Q: What does RPBE ΔSCF on r2SCAN+rVV10 geometries give for a surface Mo atom (bonded to 10 Mo, and to C of the adsorbate; level with the adsorbate-free surface's top heavy atom; one of 3 alike) beside reacted AlMe2(OiPr) (split into C4H10AlO (on Mo) and CH3 (on Mo)) on bare Mo(110) slab (coverage 0.89 per nm²) (remark: its lab check passed, but had no case like this; other products may be lower)?
A: The Mo 3d5/2 core-level binding energy relative to E_F (calibrated against one experimental peak) is 227.73 eV and the Mo 3d5/2 chemical shift referenced to the substrate's own Mo 3d5/2 line is -0.16 eV.